An isolated sheet of SiPH6F was studied in DFT-r2SCAN (remark: doubtful), where its ionization energy equals 7.28 eV.